At the HSE06 level, hexagonal yttrium disilicide (sheared by +2.4% between the [0001] and [11̄00] axes) shows a lowest zone-center optical phonon frequency (negative if imaginary) of 119.8 cm-1.

According to PBEsol, Au2HgPbTe4 in I-42m has a lowest zone-center optical phonon frequency (negative if imaginary) of 23.88 cm-1.

According to PBEsol, TiNb₂Pt in Ama2 has a lowest zone-center optical phonon frequency (negative if imaginary) of 94.78 cm-1, an e-ph coupling constant of 0.507 and a conduction-electron mean free path at 300 K of 3.850 nm.

At the r²SCAN+D3(BJ) level, 1T-HfSe2 in P-3m1 (at 1 GPa) shows a lowest zone-center optical phonon frequency (negative if imaginary) of 109.1 cm-1.

According to r²SCAN+rVV10, nickel perrhenate in P3̄m1 has a lowest zone-center optical phonon frequency (negative if imaginary) of -34.99 cm-1.

At the PET-OMat-S (machine-learned potential) level, Al₅N₄Sb in I4̄m2 shows a lowest zone-center optical phonon frequency (negative if imaginary) of 24.69 cm-1.

At the r2SCAN level, Cd₃SnSeTe₃ in R3m (constrained to the Cd₃ZnSeTe₃ lattice) shows a lowest zone-center optical phonon frequency (negative if imaginary) of -32.98 cm-1.

According to LC-ωPBE+SOC, TlAsSe₂ in R3m (constrained to the TlAsTe₂ lattice) has a lowest zone-center optical phonon frequency (negative if imaginary) of -168.8 cm-1.

At the rev-vdW-DF2 level, Al₂S₂IBr in Cm (sheared by +2.4% between the [010] and [100] axes) shows a lowest zone-center optical phonon frequency (negative if imaginary) of 36.51 cm-1.

According to HISS, RuPtGaAl in F4̄3m has a lowest zone-center optical phonon frequency (negative if imaginary) of 176.3 cm-1.

At the PBEsol level, BaAu₂As₂ in P2₁/m shows a lowest zone-center optical phonon frequency (negative if imaginary) of 43.34 cm-1.

At the r2SCAN level, In₂AlGaSe₄ in I4̄2m (constrained to the In₂AlGaTe₄ lattice) shows a lowest zone-center optical phonon frequency (negative if imaginary) of -49.61 cm-1.

According to HSE06, tetragonal Fe2B in I4/mcm has a lowest zone-center optical phonon frequency (negative if imaginary) of -134.8 cm-1.

At the PET-OMat-S (machine-learned potential) level, chromium diarsenide in C2/m (uniaxially strained by +1.5% along [001]) shows a lowest zone-center optical phonon frequency (negative if imaginary) of 118.3 cm-1.

At the WC level, Sr₂CaInN in P4/mmm shows a lowest zone-center optical phonon frequency (negative if imaginary) of 74.80 cm-1.

At the HSE06 level, TiV in Imma shows a lowest zone-center optical phonon frequency (negative if imaginary) of -96.52 cm-1.